DFT results

- tetragonal germanium dioxide, As at the Ge position (AsGe), charge +1: r2SCAN d_As–O (4 nearest O) 1.84 angstrom, As–O bond-stretching stiffness for each of the 4 O atoms closest to As 8.5 eV/Å², distance from As to each of its 5th through 6th closest O neighbors 1.86 angstrom, As–O stretching force constant for the 5th to 6th nearest O atoms 5.3 eV/Å²
- monoclinic ZrO2 (P21/c), As on Zr's site, charge -1: HSE06 As–O distance (7th nearest O atom) 2.69 angstrom, As–O stretching force constant for the 7th nearest O atom -0.9 eV/Å²
- MgO (magnesium oxide), interstitial As atom (Asᵢ), charge +3: HSE06 d_As–O (3 nearest O) 1.78 angstrom, As–O bond-stretching stiffness for each of the 3 O atoms closest to As 18.9 eV/Å², nearest-neighbor As–Mg distance 2.21 angstrom, As–Mg stretching force constant for the nearest Mg atom 17.6 eV/Å²
- ZnInGaO₄ (indium gallium zinc oxide) (R3m, no. 160), As at the Ga position (AsGa), ordered model, charge +2: HSE06 (remark: its small supercell probably lowers the symmetry) d_As–O (3 nearest O) 1.76 angstrom, As–O bond-stretching stiffness for each of the 3 O atoms closest to As 16.5 eV/Å², As–O distance (4th nearest O atom) 1.82 angstrom, As–O stretching force constant for the 4th nearest O atom 8.9 eV/Å², As–O distance (5th nearest O atom) 1.84 angstrom, As–O stretching force constant for the 5th nearest O atom 8.2 eV/Å²
- alpha-Al2O3 (R-3c), As on Al's site, charge +2: HSE06 d_As–O (3 nearest O) 1.80 angstrom, As–O bond-stretching stiffness for each of the 3 O atoms closest to As 12.4 eV/Å², distance from As to each of its 4th through 6th closest O neighbors 1.88 angstrom, As–O stretching force constant for the 4th to 6th nearest O atoms 5.9 eV/Å²
- bixbyite indium oxide, As at the O position (AsO), charge +1, As relaxed off the site: PBEsol shortest As–O distance among the neighbors of As and of its initial site 1.89 angstrom, As–O stretching force constant for the nearest O among the neighbors of As and of its initial site 12.4 eV/Å², shortest As–In distance among the neighbors of As and of its initial site 2.41 angstrom, As–In stretching force constant for the nearest In among the neighbors of As and of its initial site 12.7 eV/Å², As–In distance for the 2nd nearest In atom among the neighbors of As and of its initial site 2.58 angstrom, spring constant for stretching between arsenic and the 2nd closest indium atom adjacent to it or to its initial position 7.2 eV/Å²